Calculated properties

amorphous Si56C31H7O6 at 2.171 g/cm³ by r2SCAN+rVV10 (remark: a learned potential made the glass) -> harmonic specific heat at 100 K 0.230 kJ/(kg K), harmonic specific heat at 150 K 0.403 kJ/(kg K), harmonic specific heat at 200 K 0.552 kJ/(kg K), harmonic specific heat at 250 K 0.675 kJ/(kg K), harmonic specific heat at 300 K 0.772 kJ/(kg K), harmonic specific heat at 400 K 0.908 kJ/(kg K)
amorphous HfMgZrSiOxNy (Hf:Mg:Zr:Si = 62:17:15:6, O:N = 89:11) by r2SCAN+rVV10 (remark: a learned potential made the glass) -> harmonic specific heat at 100 K 0.131 kJ/(kg K), harmonic specific heat at 150 K 0.199 kJ/(kg K), harmonic specific heat at 200 K 0.253 kJ/(kg K), harmonic specific heat at 250 K 0.293 kJ/(kg K), harmonic specific heat at 300 K 0.323 kJ/(kg K), harmonic specific heat at 400 K 0.361 kJ/(kg K)
amorphous Sb0.58Te0.42 by r2SCAN+rVV10 (remark: a learned potential made the glass) -> harmonic specific heat at 500 K 0.199 kJ/(kg K), harmonic specific heat at 600 K 0.200 kJ/(kg K)
amorphous SiZrOxNy (Si:Zr = 90:10, O:N = 58:42) by r2SCAN+rVV10 (remark: a learned potential made the glass) -> harmonic specific heat at 100 K 0.196 kJ/(kg K), harmonic specific heat at 150 K 0.335 kJ/(kg K), harmonic specific heat at 200 K 0.458 kJ/(kg K), harmonic specific heat at 250 K 0.563 kJ/(kg K), harmonic specific heat at 300 K 0.651 kJ/(kg K), harmonic specific heat at 400 K 0.784 kJ/(kg K)